Crystal, System, Method, Remark, Quadrupole coupling C_Q of ¹¹⁵In [MHz], Field-gradient asymmetry η
amorphous InGaZnO_x (In/Ga/Zn molar ratio 1/1/2), "In atom (with a share of the trapped electrons; neighbours O at 2.11, 2.12 and 2.39 Å; nearest metal Zn at 2.68 Å; 1.38 Å from the defect) at an O vacancy with one H 4.8 Å away (charge -1; as H on metal; the missing O was bonded to 1 In and 2 Zn; the metals nearest to the vacant site are In at 1.4 Å, Zn at 2.0 Å, Zn at 2.5 Å, Zn at 3.1 Å and Zn at 3.3 Å)", HSE06 on r2SCAN geometries, "such values missed their lab check, which had only other elements; a learned potential made the glass; metals trap two of the electrons, and in HSE06 such forms are almost never as stable as charge +1; the sign means little, as η is near 1", 403, 1